[SCAN+rVV10] Y2GaAu [Amm2]: density of states within about 0.4 eV of the Fermi level = 0.677 states/eV per atom
[GGA-PBEsol] V3CrPt12 [Im-3m]: transverse speed of sound in a polycrystal = 2.622 km/s, elastic Debye temperature = 357.9 K
[r2SCAN+rVV10] (010)-oriented Sc2In2GaN5 surface [Immm], 4.6 Å film: surface energy = 1.22 J/m²
[GGA-PBEsol] (11-20)-oriented Y4SnC2Bi surface [P-6m2], 9.0 Å film: density of states within about 0.2 eV of the Fermi level = 0.380 states/eV per atom
[r²SCAN] La2Zn3Ga2 [C2/m]: bulk modulus = 63 GPa
[r²SCAN] Ti5MoMn6, (001)-oriented film, about 12 Å thick ({110} on the underlying cubic axes) (remark: doubtful): density of states within about 0.2 eV of the Fermi level = 0.708 states/eV per atom, spin polarisation near the Fermi level = -55.88 %, largest spin moment on one atom = 3.169 μB
[PET-MAD-S 1.6 (machine-learned potential)] Sr3Ag11 [C2/m], K_Sr center (16-fold site), 1 in 6: substitution energy = 1.39 eV
[PET-OMat-S (machine-learned potential)] Ta4WRu [P4/mmm]: elastic constant C44 = 85.80 GPa, Poisson's ratio (Hill average) = 0.331, longitudinal speed of sound in a polycrystal = 4.522 km/s, transverse speed of sound in a polycrystal = 2.271 km/s, elastic Debye temperature = 294.5 K
[r²SCAN] Sc2SbTe [R-3m]: density of states within about 0.2 eV of the Fermi level = 0.526 states/eV per atom, mean Fermi velocity = 4.804 10⁵ m/s
[SOGGA] NaBeP [P6_3/mmc]: volume = 16.7 Å³ per atom
[r²SCAN] AuHgS [C2/m], (001) surface, 19.4 Å film: work function = 4.85 eV
[rVV10] AlBNP [R3m], neutral V_B center, 64-atom cell (remark: doubtful: the moment doesn't fit the electron count, so bands are partly filled on this k-mesh): net spin moment of the cell = 0.556 μB, largest spin moment on one atom = 0.059 μB
[r²SCAN] Sr3HfGe2O9 [P-3m1], Ga_Ge center, 1 in 6 (remark: doubtful): net spin moment of the cell = 0.993 μB
[vdW-DF3-opt2] AgBi2S3F [P2_1/m], P_S center (6-fold site), 1 in 12: substitution energy = 1.58 eV
[PET-OMAD-S (machine-learned potential)] Ag8PdZnAl2 [Cm], close pair: interaction energy of the pair (negative for attraction) = 0.032 eV
[vdW-DF-cx] SrS3, (100)-oriented film, about 13 Å thick, with Te for the outermost S: calculated smallest direct gap = 1.266 eV
[HSE] Mg3IrZn8 [Cm], neutral C_i center, 36-atom cell, from the pure elements (remark: doubtful: it includes the strain energy of another functional's geometry): formation energy = 3.42 eV
[r²SCAN] BaMg2AuSi [I4mm]: volume = 24.5 Å³ per atom
[PBEsol+DMFT] BaCaMn2O5 [P4/mmm], neutral Ca_Mn center, 36-atom cell (remark: not the ground state): largest lasting moment of a d shell in the paramagnet = 3.764 μB, largest instantaneous moment of a d shell = 3.869 μB
[HSE] (010)-oriented InGaAl3As5 surface [Cm], 8.1 Å film: calculated band gap = 1.78 eV
[HSE] majindeite (Mg2Mo3O8), Cu_Mg center (6-fold site), 1 in 4 (remark: doubtful: a label or description may not fit the structure that was computed): calculated widest gap near the Fermi level = 1.313 eV, calculated gap between filled and empty levels = 0.000 eV
[r2SCAN0] Mg2Cd4Te3Se3 [P1] (remark: doubtful: it includes the strain energy of another functional's geometry): energy of mixing from MgCd2Te3 and MgCd2Se3 in the Cc structure = 11.3 meV/atom
[r²SCAN] Ti5In4, (110) film, about 7 Å thick, with Al for the outermost In (remark: doubtful): magnetic moment = 0.29 μB per atom
[GW (G₀W₀@r2SCAN)] SrCaTi2O6 [I-42m]: calculated band gap = 3.77 eV
[HSE] Ba2Pd4Sn3Bi [C222], Ga_Sn center (5-fold site), 1 in 9 (remark: doubtful: it includes the strain energy of another functional's geometry): substitution energy = 0.02 eV
[SCAN+rVV10] Ca4Sb2S [I-42d], Bi substituting for Sb, 1 in 8: calculated widest gap near the Fermi level = 1.291 eV, calculated gap between filled and empty levels = 1.291 eV
[GGA-PBEsol] CuNi5Te8 [I-4m2], Zn_Ni center (4-fold site), 1 in 10: density of states within about 0.4 eV of the Fermi level = 0.616 states/eV per atom
[HSE] (101)-oriented Y2Rh2Au surface [P4/mbm], 10.1 Å film: density of states within about 0.2 eV of the Fermi level = 0.338 states/eV per atom
[rev-vdW-DF2] WRhPtNi [I-4m2]: density of states within about 0.2 eV of the Fermi level = 0.649 states/eV per atom, mean Fermi velocity = 3.999 10⁵ m/s
[WC] InSbNb2O8 [C2] (remark: doubtful: it includes the strain energy of another functional's geometry): formation energy = -2.15 eV per atom
[r2SCAN+SOC] (100)-oriented Ir5Rh4 surface [I4/mmm], 12.1 Å film: work function = 4.69 eV
[r²SCAN] Pb2ZrTiO6 [R3m], Ta_Ti center, 1 in 4: substitution energy = 1.29 eV